At the PBEsol level, SrNiO3 (P63mc) shows a volume of 11.9 Å³/atom.
According to r²SCAN, Hf4IrRhCo2 (Amm2, orthorhombic) has a formation energy of -0.63 eV/atom.
At the MACE-MPA-0 (machine-learned potential) level, EuNi4Sb2 (R-3m, rhombohedral) (remark: without LO-TO splitting) shows a highest zone-center phonon of 218 cm-1.
At the PBEsol level, Ba2CoZnN2 (Pmmm, orthorhombic) shows a density of states within about 0.4 eV of the Fermi level of 0.352 states/eV per atom and a largest spin moment on one atom of 0.646 μB.
At the PET-OMAD-S (machine-learned potential) level, Cu3AgTiTe4 (I222, orthorhombic) (ε_biax = -0.8% in the (001) plane) shows a volume of 24.0 Å³/atom.
According to SevenNet-0 (machine-learned potential), RbPH (P1, triclinic) (remark: doubtful: it relaxed to a cell whose proportions differ from the given one's by over 8%) has a lowest optical phonon at the zone centre (negative if imaginary) of 42.94 cm⁻¹.
At the HSE06+D3(BJ) level, C16H11ClO (P1, triclinic) (+1.5% [010] uniaxial strain) shows a calculated band gap of 3.08 eV.
At the HSE06 level, Fe5Ni6Sn (C2/m, monoclinic) shows a magnetic moment of 1.66 μB/atom.
According to HSE06, Ba6SnO8 (Fm-3m, cubic) has a calculated band gap of 2.91 eV.
At the PBEsol level, YSc2In2N5 (C2/c) shows an electron effective mass of 0.70 m_e.
At the r²SCAN level, ordered Hf0.5Zr0.5TiNiRu (P-4m2, tetragonal) shows a volume of 15.4 Å³/atom.
At the r²SCAN level, ordered PbZr0.5Ti0.5O3 (P4/mmm, tetragonal) shows a calculated band gap of 2.03 eV.
At the PBEsol level, CsZnF3 (Pm-3m) shows a bulk modulus of 77 GPa.
At the EAM (force field) level, Fe3Pt8 (C2/m, monoclinic) shows a bulk modulus of 272 GPa.
According to PET-OMat-S (machine-learned potential), HgInAsSe (R3m, rhombohedral) (+2.25% [1-100]/[11-20] shear strain) has an energy relative to the unstrained cell of 0.949 meV/atom and a shear stress of 0.466 GPa.
According to r²SCAN, LaFeCuAl5 (Imm2, orthorhombic) has a lattice constant a of 4.005 Å, a lattice constant b of 7.120 Å, a lattice constant c of 9.723 Å, a density of 4.710 g/cm³, a mean distance to the nearest neighbour of 2.482 Å and a shortest distance from La to its first shell of neighbours of 3.222 Å.